First-principles data

* α-cristobalite SiO2(101) with 4.9 single silanols per nm², band of the O-H stretch of OH bonded to Si (one mode per cell) at the reacting site before the step O-SiMe3* + AlMe2(OiPr) → O-AlMe(OiPr)* + SiMe4 (earlier: SiMe3(NMe2) binds at O-H and loses NMe2 as HNMe2), 1.6 nm² cell: rev-vdW-DF2 (remark: not checked against measurements) IR intensity per cell with the field normal to the surface 27 km/mol